DFT results

We ran PBE0-D3(BJ) on the gas-phase reaction MgCpBr → MgCp + Br and found that its d(Mg-Br) to the leaving ligand in the reactant is 2.336 Å, its Σ(Wiberg-Mayer bond orders) to the leaving ligand is 0.47, its relaxed bond stiffness (inverse compliance) of the bond being cleaved is 163 N/m, its q_Bader(LG), reactant (LG = leaving group) is -0.85 e and its vertical bond dissociation energy, electronic energy only is 425 kJ mol⁻¹.